Computed values

- BeSe [Pmmn]: r2SCAN magnetization M 0.00 Bohr magnetons per atom
- NaLaCo$_2$O$_5$ [P2$_1$2$_1$2$_1$]: r²SCAN+U maximum on-site magnetic moment 2.83 Bohr magnetons, saturation magnetisation μ_0M_s 0.00 T